At the PBEsol level, NiPt2Mg (space group Cmmm) (+2.25% shear strain between [010] and [100]) shows a net moment of 0.0 μB/atom.
At the PBEsol level, Cu2SrGe (space group R-3m) (on the lattice of SrCu2Sn) shows a density of states within about 0.2 eV of the Fermi level of 0.276 states/eV per atom, a mean Fermi velocity of 6.702 10⁵ m/s, a Drude plasma energy (mean over directions) of 4.135 eV, a Drude plasma energy (in the basal plane) of 4.661 eV, a Drude plasma energy (along c) of 2.800 eV and a resistivity times mean free path, ρλ (mean over directions) of 21.52 10⁻¹⁶ Ω m².